SrCaTi$_{2}$O$_{6}$ in I-42m | DFT-HSE06 | calculated E$_{g}$ (direct) 3.629 eV
Li2O in Fm-3m, at 12 GPa | GLLB-SC | calculated E$_{g}$ (direct) 10.08 eV
Ag$_{6}$STeI$_{2}$ in C2 | PBEsol+D3 | calculated E$_{g}$ (direct) 0.421 eV
In$_{2}$Ga$_{3}$AlAs$_{6}$ in P1, +2.4% equibiaxial strain in (001) | DFT-r2SCAN | calculated E$_{g}$ (direct) 0.494 eV